Calculated properties

Within r²SCAN+D3(BJ), Ga5Al3Se5S3 (P3m1) is found to have an enthalpy of formation of -0.79 eV atom⁻¹.
Within DFT (PBEsol), monoclinic ordered Ta₀.₆Nb₀.₄W (P2/m) is found to have an enthalpy of formation of -0.07 eV atom⁻¹.
monoclinic In₂MnZr₂S₆ (indium manganese zirconium sulfide) (C2/m) was studied in SevenNet-0 (machine-learned potential) (remark: not the ground state), where its enthalpy of formation equals -1.02 eV atom⁻¹.
LaCoC2 (Amm2) was studied in r2SCAN meta-GGA, where its enthalpy of formation equals -0.35 eV atom⁻¹.
Within MACE-MPA-0 (machine-learned potential), monoclinic ordered HfSe₁.₅Te₀.₅ (Pm) (remark: doubtful: it includes the strain energy of another functional's geometry) is found to have an enthalpy of formation of -1.22 eV atom⁻¹.
Within HSE06 hybrid DFT, tetragonal Ni₄Zn intermetallic (I4/m) (remark: doubtful: it includes the strain energy of another functional's geometry) is found to have an enthalpy of formation of -0.11 eV atom⁻¹.
LaPt4Ni (P6/mmm) was studied in HSE06 hybrid DFT, where its enthalpy of formation equals -0.79 eV atom⁻¹.
Within HSE06 hybrid DFT, orthorhombic lanthanum yttriate is found to have an enthalpy of formation of -3.61 eV atom⁻¹.
tetragonal Hf₅NbRh₄ intermetallic (P4/mmm) was studied in r2SCAN meta-GGA, where its enthalpy of formation equals -0.72 eV atom⁻¹.
monoclinic TaMoS₄ (tantalum molybdenum sulfide) (Pc) was studied in HSE06+D3(BJ) (remark: doubtful: it includes the strain energy of another functional's geometry), where its enthalpy of formation equals -1.16 eV atom⁻¹.
Fe4Ni5PtCu2 (I4/mmm) was studied in DFT (PBEsol), where its enthalpy of formation equals -0.05 eV atom⁻¹.
Within HSE06 hybrid DFT, GaB5P6 (P3m1) is found to have an enthalpy of formation of -0.32 eV atom⁻¹.
montroydite (mercury oxide) was studied in MACE-MPA-0 (machine-learned potential) (remark: doubtful: it includes the strain energy of another functional's geometry), where its enthalpy of formation equals -0.39 eV atom⁻¹. In the lab, it shows a formation enthalpy of -0.4707 eV/atom (montroydite, red form).
Within HSE06+D3(BJ), HfZr2Se2Te4 (Cm) (remark: doubtful: it includes the strain energy of another functional's geometry) is found to have an enthalpy of formation of -1.17 eV atom⁻¹.
A sheet of monoclinic S1 Se7 Sn2 Ti2 (Cm) (1 monolayer) was studied in DFT-LDA (remark: doubtful: it includes the strain energy of another functional's geometry), where its enthalpy of formation equals -0.67 eV atom⁻¹.
rhombohedral La₆NbO₁₂ (lanthanum niobium oxide) (R3̄) was studied in HSE06 hybrid DFT (remark: doubtful: it includes the strain energy of another functional's geometry), where its enthalpy of formation equals -3.29 eV atom⁻¹.